Simulation summary

NbPdZn2 [P4/mmm] by DFT-LDA → density of states within about 0.2 eV of the Fermi energy 0.449 states/eV per atom, ⟨v_F⟩ 5.349 10⁵ m/s
InCrO2 [R-3m], (11-20) surface, 4.5 Å film by DFT-LDA → density of states within about 0.2 eV of the Fermi energy 0.493 states/eV per atom, spin polarisation near the Fermi level 80.20 %, maximum site-projected spin moment 3.003 μ_B
Y3RhIn2Al3 [P-62m], (10-10) surface, 6.2 Å film by MGGAC (remark: doubtful) → density of states within about 0.2 eV of the Fermi energy 0.803 states/eV per atom
La6GaSb2 [P-62m], (10-10) surface, 22.1 Å film by r²SCAN → density of states within about 0.2 eV of the Fermi energy 1.280 states/eV per atom
MgSc3Zn [Cmcm], (110) surface, 9.1 Å film by r²SCAN → density of states within about 0.2 eV of the Fermi energy 1.071 states/eV per atom
HfIn2, (010) film, about 14 Å thick by r²SCAN → density of states within about 0.2 eV of the Fermi energy 0.341 states/eV per atom
HfTi2Te6 [P-31m, trigonal], two-dimensional crystal, 2 layers by HSE06+D3(BJ) → density of states within about 0.2 eV of the Fermi energy 0.279 states/eV per atom
(010)-oriented NiAu5In4 surface [C2/m, monoclinic], 8.0 Å film by r²SCAN → density of states within about 0.2 eV of the Fermi energy 0.366 states/eV per atom
(100)-oriented TiTa2NbC4 surface [I-4m2, tetragonal], 11.0 Å film by rev-vdW-DF2 → density of states within about 0.2 eV of the Fermi energy 0.425 states/eV per atom
HfGe, thin (001)-oriented layer, about 10 Å thick, with Pb for the outermost Ge by DFT-LDA → density of states within about 0.2 eV of the Fermi energy 0.625 states/eV per atom
Ta3Mo [P21/m], (100) surface, 10.6 Å film by mBEEF → density of states within about 0.2 eV of the Fermi energy 1.026 states/eV per atom
(010)-oriented Hf2Ta3Si4 surface [P21/c, monoclinic], 10.2 Å film by r2SCAN+SOC (remark: doubtful: the average over energy may be far from the value at the Fermi level itself, and can even change the other way) → density of states within about 0.2 eV of the Fermi energy 0.430 states/eV per atom
(110)-oriented La3Cu2Zn surface [P4/mmm, tetragonal], 10.3 Å film by HISS → density of states within about 0.2 eV of the Fermi energy 0.791 states/eV per atom
Sr2PdIn2, thin (001)-oriented layer, about 11 Å thick (on the ordered crystal's own axes), with Sn for the outermost In by vdW-DF-cx → density of states within about 0.2 eV of the Fermi energy 0.537 states/eV per atom
(110)-oriented Hf4ZrC2N3 surface [C2/m, monoclinic], 9.1 Å film by HSE → density of states within about 0.2 eV of the Fermi energy 0.233 states/eV per atom
(110)-oriented Hf2VPt surface [P4/mmm, tetragonal], 9.2 Å film by BLYP → density of states within about 0.2 eV of the Fermi energy 1.087 states/eV per atom, spin polarisation near the Fermi level -18.12 %, maximum site-projected spin moment 2.212 μ_B
(010)-oriented Sr2IrGa2 surface [C2/m, monoclinic], 8.7 Å film by HSE → density of states within about 0.2 eV of the Fermi energy 0.584 states/eV per atom
(100)-oriented Fe4ZnGa surface [C2/m, monoclinic], 10.5 Å film by GGA-PBEsol → density of states within about 0.2 eV of the Fermi energy 0.767 states/eV per atom, spin polarisation near the Fermi level -33.06 %, maximum site-projected spin moment 2.599 μ_B
(100)-oriented Ta4Ir surface [I4/m, tetragonal], 10.7 Å film by HLE17 → density of states within about 0.2 eV of the Fermi energy 0.931 states/eV per atom
(001)-oriented MnFeB3 surface [Cmcm, orthorhombic], 8.8 Å film by r2SCAN+rVV10 → density of states within about 0.2 eV of the Fermi energy 0.338 states/eV per atom, spin polarisation near the Fermi level -32.70 %, maximum site-projected spin moment 2.937 μ_B
(010)-oriented HfCo6Ga5 surface [Cmmm, orthorhombic], 18.3 Å film by r²SCAN → density of states within about 0.2 eV of the Fermi energy 0.431 states/eV per atom, spin polarisation near the Fermi level 17.79 %, maximum site-projected spin moment 1.541 μ_B
MgLaSn [I4/mmm], (100) surface, 9.1 Å film by r2SCAN+SOC → density of states within about 0.2 eV of the Fermi energy 0.664 states/eV per atom
SrNi2Ga2, thin (101)-oriented layer, about 12 Å thick (on the ordered crystal's own axes), with In for the outermost Ga by HSE (remark: doubtful) → density of states within about 0.2 eV of the Fermi energy 0.378 states/eV per atom
(010)-oriented CaAuInGa surface [Cmc21, orthorhombic], 15.8 Å film by GGA-PBEsol → density of states within about 0.2 eV of the Fermi energy 0.362 states/eV per atom